DFT results

According to PBEsol, O8PbZr3 in Cmmm has an electron band mass of 0.47 m0. According to PBEsol, Cs2GaH6Li in P-3m1 has an electron band mass of 0.40 m0. At the LDA level, Ca3S2Se in P-6m2 shows an electron band mass of 0.59 m0. According to r²SCAN+D3(BJ), a sheet of AuBr in P42/ncm (2 layers) has an electron band mass of 0.82 m0. According to PBEsol, ordered Sc0.5In0.5N in R-3m has an electron band mass of 0.71 m0. At the PBE level, K3OS2 in P3 shows an electron band mass of 0.49 m0. According to LDA (VWN), PtS4Sn in C2/m has an electron band mass of 0.42 m0. At the LDA level, Al2GaInO6 in Cm shows an electron band mass of 0.31 m0. At the r2SCAN level, MgO2Pb in P4mm shows an electron band mass of 0.41 m0. At the PBE level, Pb6S3SeTe2 in P2/m (remark: doubtful: the gap is so narrow that the bands may be inverted) shows an electron band mass of 0.15 m0. At the r²SCAN+D3(BJ) level, a 2D sheet of Br4Hf2N4TiZr in Fmm2 (number of layers: 1) shows an electron band mass of 0.38 m0. At the PBE level, Al3As3InSb in Cm shows an electron band mass of 0.09 m0. According to LDA, Pb4S4SeSn2Te in Amm2 has an electron band mass of 0.41 m0. According to PBE, Ba3O12SrZr4 in Pm has an electron band mass of 0.59 m0. At the PBEsol+D3 level, a sheet of HgSbSe2S shows an electron band mass of 0.21 m0. At the PBE level, Cd3MgO6Zn2 in Cm shows an electron band mass of 0.12 m0. According to PBE, Rb2Mg8YLuSb8 in C2/m (remark: doubtful: the gap is so narrow that the bands may be inverted) has an electron band mass of 0.27 m0. At the r2SCAN level, Sc2TaNbO8 in P2 shows an electron band mass of 2.00 m0. At the LDA level, HfO6Sr2Ti in I4/m (remark: doubtful) shows an electron band mass of 0.79 m0. At the PBE+D3(BJ) level, a 2D sheet of MoS7TeW3 in Cm (number of layers: 1) shows an electron band mass of 0.49 m0. At the LDA level, a 2D sheet of Sb2Te3 in R-3m (2 layers thick) shows an electron band mass of 0.08 m0. At the LDA level, GeN8Si3Zr2 in Pm (remark: doubtful) shows an electron band mass of 1.55 m0. According to LAK, a 2D sheet of ordered W0.5Mo0.5O3 in Pmc2_1 (number of layers: 1) has an electron band mass of 0.51 m0. According to r2SCAN, LaO3Sc in P2_1/m has an electron band mass of 0.80 m0. At the r2SCAN level, BaHf2O6Sr in Fm-3m shows an electron band mass of 0.49 m0. At the PBE level, a 2D sheet of HfS6Sn2 shows an electron band mass of 0.34 m0. At the LDA level, LiTaO3 in C2/m shows an electron band mass of 1.11 m0. At the LDA level, BrClTi in P4/nmm (remark: doubtful) shows an electron band mass of 0.69 m0. At the BLYP+D3(BJ) level, Na6AgAuO2 in Fm-3m shows an electron band mass of 0.20 m0. According to LDA, ordered GeSe0.25S0.75 in R3m has an electron band mass of 0.33 m0. At the PBEsol level, Br2ClCs2I3Mg2 in Pm shows an electron band mass of 0.29 m0. According to r2SCAN, SnGeSi2O8 in P1 has an electron band mass of 0.66 m0.